According to DFT-LDA, planar-constrained hexagonal h-Zn0.67Mg0.33O doped with Ga on 8.33% of cation sites and charge-balanced by 4.17% cation vacancies (fully relaxed, single Zn26Mg16Ga4O48 SQS) (remark: not checked against measurements) has a relative energy with respect to the wurtzite phase of 8.5 meV per formula unit.

According to GGA-PBEsol, zb-AlN:Li,V with Li on 8.33% and V on 8.33% of cation sites (fully relaxed, single Al40Li4V4N48 SQS) (remark: not checked against measurements; a structure has almost no gap, so the k-mesh may be too coarse; an electronic state is unsure) has a relative energy with respect to the wurtzite phase of -7.6 meV per formula unit.

At the HSE06 on r²SCAN+rVV10 geometries level, rock salt ZnO with Na on 8.33% of the cation sites and Y on 8.33% of the cation sites (stress-free, one quasi-random Zn40Na4Y4O48 cell) (remark: the same calculation in r2SCAN+rVV10 missed its lab check) shows a relative energy with respect to the wurtzite phase of 149.4 meV per formula unit.

According to DFT-LDA, rock salt AlN with Be on 25% of the cation sites and Sn on 25% of the cation sites (stress-free, one quasi-random Al24Be12Sn12N48 cell) (remark: the same calculation in r2SCAN+rVV10 missed its lab check) has a relative energy with respect to the wurtzite phase of 388.5 meV per formula unit.

According to r2SCAN meta-GGA, indium and yttrium co-doped AlN, hexagonal BN-like polymorph with planarity enforced, 16.7% and 16.7% of cation sites respectively (fully relaxed, single Al32In8Y8N48 SQS) (remark: not checked against measurements) has a relative energy with respect to the wurtzite phase of 267.7 meV per formula unit.

At the HSE06 on r²SCAN+rVV10 geometries level, NaCl-type AlN with 12.5% Be and 12.5% Ti substitution on the cation sublattice (fully relaxed, single Al36Be6Ti6N48 SQS) (remark: the same calculation in r2SCAN+rVV10 missed its lab check) shows a relative energy with respect to the wurtzite phase of 223.9 meV per formula unit.

According to GGA-PBEsol, zinc blende AlN with In on 16.7% of the cation sites and Gd on 16.7% of the cation sites (stress-free, one quasi-random Al32In8Gd8N48 cell) (remark: not checked against measurements) has a relative energy with respect to the wurtzite phase of 39.0 meV per formula unit.

According to r2SCAN meta-GGA, zb-AlN:Zn,Ge with Zn on 16.7% and Ge on 16.7% of cation sites (fully relaxed, single Al32Zn8Ge8N48 SQS) (remark: not checked against measurements) has a relative energy with respect to the wurtzite phase of 0.0 meV per formula unit.

At the HSE06 on r²SCAN+rVV10 geometries level, zinc and hafnium co-doped Al0.67Sc0.33N, hexagonal BN-like polymorph with planarity enforced, 8.33% and 8.33% of cation sites respectively (fully relaxed, single Al24Sc16Hf4Zn4N48 SQS) (remark: not checked against measurements) shows a relative energy with respect to the wurtzite phase of 44.7 meV per formula unit.

At the r²SCAN+rVV10 level, ZnS with 4.17% cation-site Mg doping in the layered-hexagonal (h-BN-type) phase, layers held planar (fully relaxed, single Zn46Mg2S48 SQS) (remark: not checked against measurements) shows a relative energy with respect to the wurtzite phase of 336.6 meV per formula unit.

At the r²SCAN+rVV10 level, calcium and titanium co-doped Al0.75Sc0.25N, hexagonal BN-like polymorph with planarity enforced, 8.33% and 8.33% of cation sites respectively (fully relaxed, single Al28Sc12Ti4Ca4N48 SQS) (remark: not checked against measurements) shows a relative energy with respect to the wurtzite phase of 81.9 meV per formula unit.

At the HSE06 on r²SCAN+rVV10 geometries level, layered hexagonal (held flat) GaN with Li on 8.33% of the cation sites and P on 8.33% of the cation sites (stress-free, one quasi-random Ga40Li4P4N48 cell) (remark: not checked against measurements) shows a relative energy with respect to the wurtzite phase of 364.8 meV per formula unit.

At the r2SCAN meta-GGA level, Cr-substituted GaN in the zinc blende structure, with a Cr cation site fraction of 25% (fully relaxed, single Ga36Cr12N48 SQS) (remark: not checked against measurements; a structure has almost no gap, so the k-mesh may be too coarse) shows a relative energy with respect to the wurtzite phase of -4.8 meV per formula unit.

According to r²SCAN+rVV10, rock salt Al0.75Sc0.25N with P on 4.17% of the anion sites (stress-free, one quasi-random Al36Sc12P2N46 cell) (remark: this method missed its lab check) has a relative energy with respect to the wurtzite phase of 244.8 meV per formula unit.

At the GGA-PBEsol level, zb-GaN:Be,Ti with Be on 16.7% and Ti on 16.7% of cation sites (fully relaxed, single Ga32Be8Ti8N48 SQS) (remark: not checked against measurements) shows a relative energy with respect to the wurtzite phase of 3.8 meV per formula unit.

According to GGA-PBEsol, zb-GaN:Li,Zr with Li on 8.33% and Zr on 16.7% of cation sites (fully relaxed, single Ga36Zr8Li4N48 SQS) (remark: not checked against measurements) has a relative energy with respect to the wurtzite phase of 73.1 meV per formula unit.